Relaxed structures from a DFT study of In on Ga's site next to interstitial O in Ga2O3 (C2/m)

They can include metastable forms and reference structures, such as a clean host or a free molecule. Learned potentials proposed many of the starting structures, and made any amorphous part.

A periodic cell (Ga67InO103, charge -2), relaxed in DD-r2SCAN (26.5% exact exchange):
171
Lattice="-3.3153 -4.5262 -11.2031 -1.3831 -12.0698 5.6015 -10.7797 6.0349 -5.6015" pbc="T T T"
Ga -13.569 -1.503 -15.168
Ga -13.305 1.573 -15.158
O -12.955 -4.544 -13.381
O -13.027 -1.524 -13.421
O -12.967 1.481 -13.385
Ga -10.128 -3.083 -12.839
Ga -10.225 -0.125 -12.828
O -9.099 -4.557 -12.564
O -9.152 -1.584 -12.551
Ga -13.375 -3.023 -12.256
Ga -13.306 -6.04 -12.223
Ga -13.411 -0.036 -12.249
O -11.405 -6.041 -11.562
O -5.311 -4.488 -11.602
O -11.47 -3.036 -11.572
O -11.551 -0.09 -11.551
O -13.427 -7.535 -10.837
O -7.312 -6.024 -10.841
O -13.479 -4.539 -10.844
O -7.377 -3.026 -10.835
Ga -5.38 -5.967 -10.255
Ga -11.485 -10.54 -10.156
Ga -11.595 -4.518 -10.188
Ga -5.471 -2.998 -10.166
Ga -11.655 -1.511 -10.166
Ga -11.592 1.509 -10.223
Ga -11.511 -7.553 -10.132
O -3.469 -5.91 -10.021
O -9.698 -4.496 -9.879
O -9.613 -7.525 -9.784
O -9.738 -1.501 -9.835
O -9.748 1.516 -9.676
Ga -8.666 -5.984 -9.581
Ga -8.721 -2.993 -9.554
Ga -8.759 0.003 -9.518
Ga -8.516 -9.01 -9.371
O -5.195 -7.469 -9.194
O -11.961 3.024 -9.063
O -11.902 -12.061 -9.007
O -11.886 -9.072 -8.994
O -11.935 -6.015 -9.037
O -5.776 -4.506 -9.043
O -11.954 -3.017 -9.015
O -5.818 -1.509 -9.007
O -11.971 0.009 -9.023
O -7.17 -8.395 -8.13
O -8.332 -12.105 -7.764
O -8.19 -5.816 -7.844
O -8.26 -2.955 -7.796
O -8.238 0.021 -7.773
O -9.298 -9.345 -7.708
Ga -5.582 -7.634 -7.386
Ga -5.48 -10.56 -7.262
Ga -11.247 -9.136 -7.264
Ga -11.552 -5.969 -7.263
Ga -5.394 -4.546 -7.258
Ga -11.483 -2.978 -7.256
Ga -11.481 0.028 -7.274
Ga -11.447 3.031 -7.328
Ga -5.388 -13.581 -7.242
Ga -5.37 -1.53 -7.246
O -4.434 -12.058 -6.961
O -4.472 -9.079 -6.969
O -4.506 -6.097 -6.967
O -10.513 -4.485 -6.969
O -4.385 -3.034 -6.972
O -10.49 -1.477 -6.977
O -10.48 1.522 -6.991
O -10.448 4.532 -7.038
O -10.658 -7.442 -6.85
In -8.567 -7.583 -6.725
Ga -2.469 -3.027 -6.658
Ga -8.631 -13.619 -6.627
O -10.731 -10.795 -6.586
Ga -8.602 -4.461 -6.617
Ga -8.587 -1.479 -6.633
Ga -8.606 1.526 -6.597
Ga -8.783 -10.686 -6.524
O -6.727 -13.585 -5.96
O -6.81 -10.587 -5.975
O -12.775 -9.067 -5.982
O -6.697 -1.506 -5.956
O -12.846 -5.989 -5.944
O -6.704 -4.468 -5.948
O -6.719 1.508 -5.934
O -6.625 -7.508 -5.773
O -2.703 -4.532 -5.265
O -2.676 -1.503 -5.262
O -8.787 -12.143 -5.18
O -2.751 -7.589 -5.24
O -8.745 -5.924 -5.194
O -8.758 -2.991 -5.238
O -8.732 -0.026 -5.241
O -8.785 3.016 -5.209
O -8.777 -9.157 -5.127
Ga -6.893 -12.066 -4.561
Ga -12.941 -7.559 -4.618
Ga -6.861 -3.019 -4.568
Ga -6.869 -0.009 -4.564
Ga -6.91 -9.041 -4.522
Ga -6.88 -6.027 -4.525
Ga -6.921 3.014 -4.538
O -11.004 1.407 -4.356
O -4.948 -15.055 -4.252
O -4.992 -12.062 -4.242
O -5.02 -9.075 -4.186
O -11.065 -7.545 -4.188
O -4.99 -6.004 -4.185
O -11.084 -4.539 -4.223
O -4.97 -3 -4.227
O -11.058 -1.545 -4.244
O -4.982 0.002 -4.235
Ga -3.979 -13.548 -3.955
Ga -3.978 -1.499 -3.955
Ga -4.01 -10.558 -3.94
Ga -10.106 -9.061 -3.872
Ga -4.064 -7.544 -3.947
Ga -10.075 -6.036 -3.934
Ga -3.987 -4.511 -3.944
Ga -10.081 -3.046 -3.946
Ga -10.051 -0.054 -3.945
O -7.214 -10.58 -3.391
O -7.2 -4.499 -3.383
O -7.218 -1.515 -3.409
O -7.236 1.483 -3.403
O -7.27 -7.536 -3.347
O -3.552 -13.561 -2.191
O -3.553 -10.564 -2.178
O -3.563 -7.553 -2.188
O -9.611 -6.025 -2.174
O -3.537 -4.527 -2.19
O -9.631 -3.012 -2.184
O -3.549 -1.496 -2.196
O -3.564 1.499 -2.188
O -9.601 -9.043 -2.131
Ga -6.787 -10.566 -1.631
Ga -6.772 -7.544 -1.612
Ga -6.721 -4.524 -1.627
Ga -6.767 -1.538 -1.647
O -5.797 -12.073 -1.351
O -5.761 -6.046 -1.388
O -11.846 -4.519 -1.366
O -5.797 -9.062 -1.342
O -5.748 -3.012 -1.344
Ga -3.915 -12.068 -1.023
Ga -3.903 -9.047 -1.028
Ga -9.963 -7.53 -0.994
Ga -3.882 -6.03 -1.024
Ga -9.935 -4.517 -1.024
Ga -3.847 -3.02 -1.034
Ga -3.885 -0.01 -1.039
O -1.986 -2.982 -0.468
O -2.023 -9.05 -0.356
O -2.013 -6.058 -0.38
O -8.056 -4.49 -0.354
O -8.09 -7.54 -0.323
O -4.082 -10.545 0.369
O -4.057 -7.567 0.367
O -10.062 -5.988 0.353
O -3.994 -4.515 0.353
Ga -2.203 -10.569 1.047
Ga -2.175 -7.565 1.026
Ga -2.141 -4.535 1.023
O -6.272 -5.999 1.254
O -6.396 -9.047 1.376
Ga -5.407 -10.545 1.655
Ga -5.404 -7.53 1.653
O -2.536 -12.084 2.177
O -2.535 -9.066 2.199
O -2.505 -6.078 2.153
Ga -2.039 -12.065 3.923

A periodic cell (Ga67InO103, charge +1, net moment 1 μB), relaxed in r2SCAN:
171
Lattice="-3.3555 -4.5596 -11.2827 -1.3864 -12.1589 5.6413 -10.8701 6.0794 -5.6413" pbc="T T T"
Ga -13.517 1.525 -15.252
O -13.033 -4.572 -13.494
O -13.077 -1.519 -13.48
O -13.033 1.532 -13.487
Ga -10.176 -3.054 -12.948
Ga -10.186 -0.027 -12.949
O -9.185 -4.575 -12.672
O -9.188 -1.539 -12.651
Ga -13.408 -6.086 -12.329
Ga -13.366 -3.062 -12.331
Ga -13.366 0.021 -12.324
O -5.369 -4.529 -11.686
O -11.517 -6.087 -11.644
O -11.516 -3.034 -11.648
O -11.518 -0.014 -11.639
O -13.575 -7.602 -10.928
O -7.404 -6.072 -10.941
O -13.569 -4.563 -10.933
O -7.44 -3.051 -10.922
O -13.594 -1.522 -10.936
Ga -5.487 -5.967 -10.387
Ga -11.7 -10.657 -10.24
Ga -11.686 -7.601 -10.233
Ga -11.691 -4.554 -10.244
Ga -5.554 -3.008 -10.23
Ga -11.687 -1.52 -10.244
Ga -11.692 1.528 -10.235
O -9.788 -4.529 -9.966
O -9.769 -7.601 -9.887
O -3.654 -6.088 -9.884
O -9.782 -1.513 -9.906
O -9.793 1.515 -9.886
Ga -8.797 -9.154 -9.681
Ga -8.795 -6.048 -9.687
Ga -8.785 -3.029 -9.616
Ga -8.79 0.002 -9.613
O -12.055 -12.175 -9.074
O -12.058 -9.139 -9.102
O -12.057 -6.065 -9.103
O -5.888 -4.573 -9.108
O -12.056 -3.029 -9.086
O -5.91 -1.512 -9.069
O -12.059 0 -9.094
O -12.04 3.048 -9.073
O -5.784 -7.597 -8.951
O -7.13 -7.596 -8.681
O -8.41 -9.333 -7.898
O -8.414 -5.865 -7.902
O -8.319 -12.206 -7.839
O -8.312 -2.992 -7.846
O -8.319 0.021 -7.843
Ga -5.442 -13.681 -7.298
Ga -5.466 -10.658 -7.317
Ga -11.637 -9.159 -7.324
Ga -11.635 -6.045 -7.325
Ga -5.469 -4.539 -7.32
Ga -11.596 -3.022 -7.31
Ga -5.445 -1.511 -7.296
Ga -11.547 -0.004 -7.344
Ga -11.557 3.044 -7.315
O -4.449 -12.16 -7.032
O -10.615 -10.658 -6.994
O -4.405 -9.177 -7.015
O -10.734 -7.602 -7.05
Ga -5.244 -7.598 -7.009
O -4.406 -6.018 -7.012
O -10.619 -4.541 -7.002
O -4.457 -3.035 -7.028
O -10.577 -1.519 -7.023
O -10.588 1.521 -6.997
O -10.583 4.564 -6.999
Ga -8.665 -13.71 -6.684
In -8.686 -7.599 -6.713
Ga -2.554 -3.034 -6.681
Ga -8.668 -1.489 -6.687
Ga -8.667 1.527 -6.678
Ga -8.698 -10.727 -6.643
Ga -8.703 -4.468 -6.649
O -6.773 -13.683 -5.99
O -6.773 -10.651 -5.994
O -12.929 -9.133 -5.983
O -12.931 -6.064 -5.99
O -6.776 -4.546 -5.997
O -6.778 -1.507 -5.993
O -6.778 1.521 -5.988
O -6.683 -7.598 -5.896
O -8.833 -12.184 -5.268
O -2.703 -4.557 -5.282
O -8.839 -3.011 -5.275
O -2.708 -1.521 -5.285
O -8.841 0.01 -5.281
O -8.836 3.036 -5.28
O -8.821 -9.212 -5.219
O -8.822 -5.984 -5.224
Ga -6.926 -12.159 -4.587
Ga -13.068 -7.599 -4.61
Ga -6.931 -3.027 -4.597
Ga -6.943 0.002 -4.588
Ga -6.944 3.032 -4.589
Ga -6.941 -9.138 -4.532
Ga -6.942 -6.056 -4.536
O -5.032 -15.2 -4.264
O -5.02 -12.163 -4.266
O -5.02 -9.121 -4.258
O -11.15 -7.596 -4.273
O -5.02 -6.084 -4.252
O -11.178 -4.549 -4.253
O -5.025 -3.038 -4.26
O -11.172 -1.515 -4.269
O -5.035 -0.003 -4.256
O -11.171 1.53 -4.242
Ga -4.03 -13.683 -3.974
Ga -4.026 -10.644 -3.977
Ga -10.184 -9.128 -3.955
Ga -4.021 -7.605 -3.951
Ga -10.183 -6.062 -3.958
Ga -4.034 -4.558 -3.979
Ga -10.179 -3.034 -3.972
Ga -4.034 -1.519 -3.979
Ga -10.168 -0.006 -3.973
Ga -10.146 3.039 -3.974
O -7.276 -10.659 -3.411
O -7.314 -7.596 -3.407
O -7.277 -4.531 -3.42
O -7.297 -1.52 -3.44
O -7.308 1.516 -3.431
O -3.563 -13.681 -2.201
O -3.566 -10.64 -2.202
O -9.714 -9.116 -2.189
O -3.56 -7.609 -2.189
O -9.708 -6.076 -2.192
O -3.557 -4.558 -2.204
O -9.694 -3.038 -2.207
O -3.55 -1.529 -2.207
O -3.566 1.508 -2.212
Ga -6.839 -1.526 -1.67
Ga -6.821 -10.64 -1.638
Ga -6.834 -7.595 -1.639
Ga -6.828 -4.55 -1.65
O -5.832 -12.159 -1.362
O -5.835 -9.113 -1.369
O -5.832 -6.073 -1.386
O -11.952 -4.551 -1.375
O -5.829 -3.034 -1.351
Ga -3.934 -6.092 -1.065
Ga -3.926 -3.041 -1.063
Ga -3.93 0.002 -1.076
Ga -3.932 -12.16 -1.044
Ga -3.932 -9.128 -1.035
Ga -10.054 -7.595 -1.04
Ga -10.046 -4.552 -1.042
O -8.175 -7.607 -0.351
O -2.02 -6.107 -0.401
O -8.164 -4.559 -0.357
O -2.047 -9.113 -0.349
O -2.011 -3.039 -0.319
O -4.053 -4.565 0.344
O -4.102 -10.631 0.359
O -4.092 -7.589 0.367
O -10.23 -6.09 0.359
Ga -2.135 -4.671 0.898
Ga -2.212 -10.64 1.043
Ga -2.212 -7.631 1.054
O -6.437 -6.111 1.321
O -6.426 -9.125 1.378
Ga -5.432 -10.64 1.661
Ga -5.432 -7.609 1.673
O -2.555 -12.164 2.192
O -2.57 -9.128 2.215
O -2.537 -6.064 2.178
Ga -2.053 -12.144 3.942

A periodic cell (Ga67InO103), relaxed in r2SCAN:
171
Lattice="-3.3555 -4.5596 -11.2827 -1.3864 -12.1589 5.6413 -10.8701 6.0794 -5.6413" pbc="T T T"
Ga -13.535 -1.53 -15.253
Ga -13.512 1.485 -15.282
O -13.047 -4.568 -13.495
O -13.065 -1.575 -13.483
O -13.019 1.338 -13.534
Ga -10.183 -3.041 -12.94
Ga -10.191 -0.007 -12.944
O -9.18 -4.555 -12.659
O -9.187 -1.524 -12.659
Ga -13.387 -6.089 -12.364
Ga -13.416 -3.073 -12.316
Ga -13.419 -0.08 -12.314
O -11.505 -6.073 -11.657
O -5.385 -4.555 -11.64
O -11.514 -3.049 -11.635
O -11.509 -0.034 -11.624
O -13.542 -7.589 -11.016
O -7.445 -6.08 -10.928
O -13.574 -4.564 -10.922
O -7.44 -3.034 -10.92
O -13.579 -1.549 -10.919
Ga -11.656 -10.665 -10.262
Ga -11.671 -4.554 -10.25
Ga -11.665 -7.598 -10.25
Ga -5.561 -6.092 -10.242
Ga -5.563 -3.043 -10.23
Ga -11.672 -1.528 -10.23
Ga -11.662 1.494 -10.197
O -9.754 -7.587 -9.937
O -3.66 -6.099 -9.928
O -9.761 -4.555 -9.911
O -9.76 -1.526 -9.898
O -9.759 1.505 -9.872
Ga -8.799 -9.122 -9.625
Ga -8.773 -6.074 -9.617
Ga -8.771 -3.042 -9.612
Ga -8.764 -0.01 -9.609
O -12.022 -12.167 -9.082
O -11.859 -9.158 -9.114
O -5.924 -7.607 -9.074
O -12.011 -6.062 -9.109
O -5.946 -4.579 -9.102
O -12.035 -3.042 -9.079
O -5.908 -1.495 -9.098
O -12.014 -0.022 -9.056
O -12.049 3.034 -9.057
O -13.691 -8.065 -8.302
O -8.339 -9.118 -7.851
O -8.307 -12.165 -7.846
O -8.312 -6.078 -7.844
O -8.303 -3.044 -7.841
O -8.301 -0.003 -7.834
Ga -5.446 -10.652 -7.304
Ga -11.556 -9.118 -7.3
Ga -5.453 -7.618 -7.303
Ga -11.603 -6.082 -7.324
Ga -5.524 -4.605 -7.325
Ga -11.575 -3.042 -7.307
Ga -5.49 -1.478 -7.317
Ga -11.564 -0.005 -7.285
Ga -11.573 3.042 -7.289
O -4.434 -12.164 -7.055
O -10.579 -10.653 -7.006
O -4.457 -9.134 -7.013
O -10.589 -7.583 -7.017
O -4.474 -6.091 -7.017
O -10.594 -4.568 -7.02
O -4.611 -3.056 -7.047
O -10.575 -1.528 -7.008
O -10.58 1.521 -7.005
O -10.576 4.564 -7.017
Ga -8.666 -13.676 -6.68
Ga -8.676 -10.64 -6.696
Ga -8.682 -7.599 -6.691
Ga -8.69 -4.564 -6.686
In -2.572 -3.082 -6.672
Ga -8.672 -1.523 -6.682
Ga -8.676 1.523 -6.68
O -6.767 -13.682 -6.004
O -6.791 -10.633 -6.012
O -6.791 -7.609 -6.002
O -12.938 -6.072 -6.015
O -6.811 -4.581 -5.989
O -6.798 -1.507 -5.986
O -6.8 1.541 -5.987
O -12.813 -9.144 -5.91
O -8.831 -12.161 -5.288
O -8.845 -9.118 -5.288
O -8.848 -6.084 -5.287
O -8.836 -3.04 -5.295
O -8.844 0.006 -5.278
O -8.845 3.049 -5.275
O -2.698 -4.683 -5.21
O -2.7 -1.429 -5.21
Ga -6.945 -12.143 -4.614
Ga -6.952 -9.112 -4.605
Ga -13.06 -7.595 -4.558
Ga -6.962 -6.081 -4.599
Ga -6.941 -3.04 -4.605
Ga -6.958 0.001 -4.59
Ga -6.956 3.035 -4.586
O -5.029 -12.134 -4.369
O -5.043 -9.118 -4.263
O -5.057 -6.09 -4.263
O -11.158 -4.556 -4.275
O -5.016 -3.045 -4.283
O -11.165 -1.516 -4.275
O -11.175 1.514 -4.262
O -5.041 -15.226 -4.244
Ga -4.061 -13.687 -4.159
O -11.159 -7.598 -4.249
O -5.05 0.004 -4.236
Ga -4.04 -10.635 -3.968
Ga -10.168 -9.122 -3.974
Ga -4.051 -7.6 -3.982
Ga -10.172 -6.079 -3.982
Ga -10.168 -3.033 -4.001
Ga -10.176 0.002 -3.978
Ga -4.06 -4.582 -3.95
Ga -4.059 -1.513 -3.939
O -7.302 -10.628 -3.446
O -7.318 -7.596 -3.441
O -7.296 -4.553 -3.446
O -7.29 -1.525 -3.439
O -7.302 1.516 -3.428
O -4.074 -13.358 -2.22
O -3.606 -10.579 -2.184
O -9.7 -9.119 -2.199
O -3.566 -7.564 -2.214
O -9.696 -6.084 -2.214
O -3.569 -4.551 -2.192
O -9.672 -3.042 -2.247
O -3.561 -1.515 -2.186
O -3.562 1.522 -2.189
Ga -6.871 -10.59 -1.667
Ga -6.838 -7.575 -1.674
Ga -6.82 -4.546 -1.679
Ga -6.816 -1.514 -1.669
O -5.849 -9.09 -1.372
O -5.831 -6.067 -1.394
O -11.95 -4.547 -1.365
O -5.822 -3.033 -1.397
O -5.912 -12.106 -1.307
Ga -3.932 -9.055 -1.055
Ga -10.023 -4.557 -1.084
Ga -10.056 -7.598 -1.046
Ga -3.927 -6.06 -1.039
Ga -3.924 -3.035 -1.034
Ga -3.919 0.003 -1.032
Ga -3.996 -11.993 -0.901
O -2.038 -9.113 -0.358
O -8.168 -7.596 -0.366
O -2.036 -6.077 -0.351
O -8.15 -4.56 -0.385
O -2.039 -3.044 -0.35
O -10.207 -6.069 0.349
O -4.106 -10.579 0.411
O -4.087 -7.594 0.351
O -4.095 -4.558 0.361
Ga -2.199 -7.59 1.044
Ga -2.186 -10.619 1.057
Ga -2.212 -4.562 1.056
O -6.388 -6.102 1.339
O -6.429 -9.117 1.378
Ga -5.461 -10.633 1.702
Ga -5.415 -7.612 1.665
O -2.524 -12.136 2.214
O -2.554 -9.109 2.2
O -2.568 -6.083 2.207
Ga -2.076 -12.147 3.991
Ga -2.087 -9.117 3.967

A periodic cell (Ga67InO103, charge -2), relaxed in r2SCAN:
171
Lattice="-3.3555 -4.5596 -11.2827 -1.3864 -12.1589 5.6413 -10.8701 6.0794 -5.6413" pbc="T T T"
Ga -13.707 -1.514 -15.271
Ga -13.427 1.587 -15.263
O -13.062 -4.579 -13.475
O -13.139 -1.536 -13.517
O -13.075 1.493 -13.479
Ga -10.223 -3.106 -12.932
Ga -10.318 -0.126 -12.922
O -9.186 -4.591 -12.655
O -9.238 -1.595 -12.642
Ga -13.425 -6.086 -12.311
Ga -13.495 -3.047 -12.345
Ga -13.53 -0.036 -12.338
O -5.367 -4.52 -11.682
O -11.573 -3.057 -11.652
O -11.507 -6.086 -11.641
O -11.655 -0.09 -11.632
O -13.545 -7.591 -10.917
O -7.382 -6.071 -10.919
O -13.598 -4.572 -10.924
O -7.448 -3.048 -10.915
Ga -5.434 -6.011 -10.327
Ga -11.698 -4.551 -10.259
Ga -11.695 1.521 -10.295
Ga -11.586 -10.617 -10.228
Ga -11.611 -7.608 -10.203
Ga -5.526 -3.02 -10.236
Ga -11.758 -1.522 -10.237
O -3.507 -5.949 -10.096
O -9.699 -7.579 -9.852
O -9.786 -4.528 -9.948
O -9.826 -1.511 -9.904
O -9.837 1.528 -9.738
Ga -8.747 -6.026 -9.646
Ga -8.802 -3.013 -9.62
Ga -8.839 0.004 -9.582
Ga -8.59 -9.075 -9.439
O -5.227 -7.528 -9.26
O -12.015 -12.149 -9.071
O -11.999 -9.138 -9.059
O -12.047 -6.059 -9.102
O -5.84 -4.54 -9.108
O -12.067 -3.039 -9.079
O -5.884 -1.52 -9.071
O -12.084 0.01 -9.089
O -12.075 3.046 -9.128
O -7.233 -8.454 -8.187
O -8.252 -5.856 -7.9
O -8.324 -2.976 -7.851
O -8.398 -12.194 -7.819
O -9.381 -9.413 -7.766
O -8.303 0.023 -7.827
Ga -5.633 -7.689 -7.438
Ga -11.547 3.053 -7.383
Ga -5.438 -13.682 -7.295
Ga -5.531 -10.64 -7.316
Ga -11.345 -9.203 -7.319
Ga -11.651 -6.012 -7.317
Ga -5.444 -4.579 -7.311
Ga -11.58 -3 -7.309
Ga -5.421 -1.541 -7.299
Ga -11.578 0.028 -7.329
O -10.539 4.565 -7.093
O -4.476 -12.148 -7.013
O -4.515 -9.147 -7.019
O -4.55 -6.141 -7.018
O -10.602 -4.518 -7.021
O -4.428 -3.056 -7.024
O -10.58 -1.488 -7.028
O -10.572 1.534 -7.041
O -10.753 -7.496 -6.898
In -8.643 -7.637 -6.772
Ga -8.705 -13.72 -6.676
Ga -8.677 -4.493 -6.666
Ga -2.497 -3.048 -6.706
Ga -8.661 -1.489 -6.683
O -10.824 -10.874 -6.628
Ga -8.86 -10.764 -6.571
Ga -8.683 1.538 -6.643
O -6.786 -13.684 -6
O -6.869 -10.664 -6.015
O -12.881 -9.134 -6.023
O -12.953 -6.033 -5.984
O -6.763 -4.503 -5.988
O -6.755 -1.518 -5.996
O -6.779 1.519 -5.973
O -6.681 -7.564 -5.811
O -2.78 -7.645 -5.28
O -2.732 -4.565 -5.305
O -8.833 -3.014 -5.278
O -2.705 -1.514 -5.302
O -8.805 -0.027 -5.28
O -8.862 -12.233 -5.219
O -8.851 -9.225 -5.164
O -8.82 -5.969 -5.233
O -8.864 3.038 -5.246
Ga -13.046 -7.615 -4.65
Ga -6.951 -12.155 -4.592
Ga -6.969 -9.108 -4.552
Ga -6.938 -6.071 -4.556
Ga -6.919 -3.041 -4.6
Ga -6.927 -0.009 -4.595
Ga -6.984 3.036 -4.567
O -11.092 1.41 -4.39
O -4.991 -15.165 -4.279
O -5.036 -12.151 -4.27
O -11.175 -4.574 -4.252
O -5.014 -3.023 -4.254
O -11.149 -1.559 -4.271
O -5.026 0.002 -4.262
O -5.064 -9.141 -4.213
O -11.156 -7.602 -4.216
O -5.033 -6.048 -4.214
Ga -4.014 -13.648 -3.981
Ga -4.046 -10.636 -3.965
Ga -4.1 -7.6 -3.972
Ga -10.158 -6.081 -3.959
Ga -4.022 -4.545 -3.97
Ga -10.165 -3.071 -3.972
Ga -4.015 -1.51 -3.981
Ga -10.131 -0.058 -3.969
Ga -10.188 -9.127 -3.896
O -7.282 -10.658 -3.414
O -7.341 -7.592 -3.371
O -7.269 -4.532 -3.409
O -7.287 -1.527 -3.433
O -7.307 1.492 -3.426
O -3.572 -13.66 -2.206
O -3.574 -10.641 -2.193
O -3.584 -7.609 -2.203
O -9.679 -6.071 -2.188
O -3.559 -4.561 -2.205
O -9.699 -3.036 -2.2
O -3.57 -1.507 -2.211
O -3.584 1.51 -2.203
O -9.668 -9.111 -2.145
Ga -6.821 -1.549 -1.661
Ga -6.842 -10.643 -1.644
Ga -6.828 -7.6 -1.626
Ga -6.775 -4.557 -1.642
O -5.843 -12.161 -1.363
O -5.845 -9.129 -1.353
O -5.807 -6.09 -1.404
O -11.939 -4.554 -1.378
O -5.794 -3.035 -1.354
Ga -3.947 -12.156 -1.032
Ga -3.935 -9.113 -1.036
Ga -10.044 -7.587 -1
Ga -3.914 -6.076 -1.033
Ga -10.012 -4.552 -1.033
Ga -3.878 -3.042 -1.043
Ga -3.916 -0.01 -1.048
O -2.002 -3.005 -0.469
O -2.039 -9.118 -0.355
O -2.029 -6.103 -0.381
O -8.117 -4.523 -0.355
O -8.153 -7.596 -0.323
O -4.115 -10.623 0.37
O -4.089 -7.622 0.367
O -10.138 -6.032 0.354
O -4.024 -4.548 0.353
Ga -2.191 -7.622 1.036
Ga -2.152 -4.572 1.026
Ga -2.219 -10.647 1.056
O -6.318 -6.042 1.258
O -6.445 -9.114 1.389
Ga -5.447 -10.622 1.669
Ga -5.446 -7.585 1.666
O -2.562 -12.174 2.192
O -2.561 -9.134 2.216
O -2.532 -6.124 2.167
Ga -2.05 -12.154 3.948
